Calculated properties

Compound & Space group & Case & Theory & Remark & Result & expt. \\
\hline
cadmium zinc tin oxide CdZnSn$_2$O$_6$ & #146 & - & SevenNet-0 (machine-learned potential) & - & volume per atom 12.7 Å^3/atom & - \\
cadmium zinc sulfide CdZnS$_2$ & #156 & external pressure of 6 GPa & r2SCAN+SOC & - & calculated band gap E$_g$ 2.05 eV & - \\
Rh-V-Sn compound Rh$_2$VSn & #225 & - & GGA-PBEsol & - & D$_{calc}$ 10.27 g/cc; mean distance to the closest neighbouring atom 2.701 Å; a-axis lattice constant 6.239 Å; ⟨d⟩ from the V site to its 8 NNs 2.701 Å & a = 6.192 Å (Heusler L2_1, quenched two-phase sample) \\
magnesium cobalt oxide MgCoO$_2$ & #26 & -0.75% isotropic strain within the (001) plane & GGA-PBEsol & - & largest O–ligand distance in the first coordination shell 1.982 Å; perpendicular strain ε$_⊥$ along the (001) normal 0.864 % & - \\
Al1 As1 In2 N2 & #44 & - & PBE+D3(BJ) & doubtful: it includes the strain energy of another functional's geometry & formation energy -0.23 eV per atom & - \\
Ge1 Pd2 Si1 & #11 & -1.2% isotropic strain within the (001) plane & GGA-PBEsol & - & density of states within about 0.2 eV of the Fermi energy 0.266 states/eV per atom; elastic strain energy 3.079 meV/atom; ⟨σ$_∥$⟩ (tension positive) -2.545 GPa & - \\
molybdenum rhenium telluride MoReTe$_4$ & #187 & - & GGA-PBE & - & net magnetization 0.10 Bohr magnetons per atom & - \\
YZr2Ni3Al3 & Imm2 & +2.4% biaxial strain in the (001) plane, other dimensions held & GGA-PBE & - & mean distance to the closest neighbouring atom 2.629 Å; distance from nickel to the closest atom in its first coordination shell 2.494 Å; largest Ni–ligand distance in the first coordination shell 2.843 Å & - \\
CaBe2Ge2-type SrPd$_2$Sb$_2$ & - & - & PET-MAD-S 1.6 (machine-learned potential) & - & volume per atom 23.4 Å^3/atom & - \\
Ru-Ni compound Ru$_3$Ni & #71 & external pressure of 4.5 GPa & SevenNet-l3i5 (machine-learned potential) & doubtful: it relaxed to a cell whose proportions differ from the given one's by over 8% & volume per atom 12.9 Å^3/atom & - \\
indium aluminum phosphide In$_3$Al$_5$P$_8$ & #8 & - & HSE06@PBE & - & calculated band gap E$_g$ 2.21 eV & - \\
GdPt3 & Pm-3m & - & WC & - & net magnetization 1.76 Bohr magnetons per atom & - \\
Si2CN4 & Aea2 & -1% biaxial strain in the (001) plane & GFN1-xTB (tight binding) & - & calculated minimum direct band gap 4.123 eV & - \\
CdI2-type MgI2 & P-3m1 & +1.6% biaxial strain in the (0001) plane & optB88-vdW & without LO-TO splitting & highest Γ-point phonon frequency 258 cm-1 & - \\
tantalum niobium vanadium oxide TaNb$_2$VO$_{10}$ & #6 & - & GGA-PBE & - & a-axis lattice constant 3.995 Å; b-axis length 3.793 Å; c-axis length 12.76 Å; D$_{calc}$ 4.963 g/cc; mean distance to the closest neighbouring atom 1.831 Å; β (conventional cell) 90.04 deg & - \\
scandium yttrium nitride Sc$_3$YN & #221 & - & LDA & - & volume per atom 18.5 Å^3/atom & - \\
Ge4 Pb3 Si1 & #156 & - & PBE+rVV10L & - & density of states within about 0.2 eV of the Fermi energy 0.153 states/eV per atom & - \\
S2 Te2 W1 Zr1 & #187 & (0001) in-plane biaxial strain of +1.5%, no out-of-plane cell relaxation & rVV10 & - & calculated band gap E$_g$ 0.00 eV & - \\
vanadia & #139 & fixed Ta$_2$O$_5$ cell & GGA-PBEsol & - & density of states within about 0.2 eV of the Fermi energy 0.407 states/eV per atom; largest single-site spin moment (m$_{max}$) 0.130 μB & - \\
C5 Ge1 Si4 & #160 & - & GGA-PBE & - & formation energy -0.13 eV per atom & - \\
indium gallium aluminum sulfide In$_2$GaAlS$_6$ & #8 & - & PBE+D3(BJ) & - & calculated band gap E$_g$ 1.06 eV & - \\
molybdenum(IV) telluride & - & ultrathin sheet & rSCAN & - & ionization potential (IP) 5.12 eV & - \\
LiNbO3-type InFeO$_3$ & #161 & - & r²SCAN & not the ground state & a-axis lattice constant 5.302 Å; c-axis length 14.14 Å; D$_{calc}$ 6.330 g/cc; mean distance to the closest neighbouring atom 1.978 Å; distance from oxygen to the closest atom in its first coordination shell 1.941 Å; largest O–ligand distance in the first coordination shell 2.239 Å & - \\
CsRb2MnF6 & P-1 & - & PBE+U & - & formation energy -2.96 eV per atom & - \\
cubic strontium hafnium oxide & - & - & GW (G0W0@LDA) & - & calculated band gap E$_g$ 5.79 eV & band gap 6.1 eV (cubic perovskite) \\
PtPdSe2S2 & - & sheet, +1.6% biaxial strain in its plane & GGA-PBE & - & conduction band minimum below the vacuum level 4.49 eV & - \\
Al2 As1 P1 & #160 & +3% axial strain along [0001] at fixed cross-section & GGA-PBE & - & lowest zone-centre optic mode frequency (negative when imaginary) 94.86 cm-1; ε$_∞$ (isotropic average) 8.949; mean long-wavelength refractive index 2.991 & - \\
Ag-In-Sn compound Ag$_2$InSn & #187 & under uniaxial strain of +1.5% in the [0001] direction & PET-MAD-S 1.6 (machine-learned potential) & - & volume per atom 21.4 Å^3/atom & - \\
lanthanum orthoniobate & #65 & - & GGA-PBE & - & a-axis lattice constant 7.261 Å; b-axis length 7.472 Å; c-axis length 3.311 Å; D$_{calc}$ 5.469 g/cc; mean distance to the closest neighbouring atom 2.062 Å & LaNbO4 (monoclinic, C2/c): density 5.906 g/cm³ (powder, X-ray density, XRD unit cell) \\
cobalt zirconium silicide Co$_2$ZrSi$_6$ & #164 & +2% isotropic strain within the (11-20) plane & revPBE & - & volume per atom 15.2 Å^3/atom & - \\
silicon dioxide & #180 & - & LDA & doubtful: it includes the strain energy of another functional's geometry & formation energy -3.01 eV per atom & SiO2 (α): formation enthalpy -910.7 kJ/mol, or -3.146 eV/atom (single crystal, 298.15 K, calorimetry) \\
lithium tantalum oxide Li$_7$TaO$_6$ & #146 & under uniaxial strain of -1% in the [0001] direction & LDA & - & volume per atom 8.8 Å^3/atom & - \\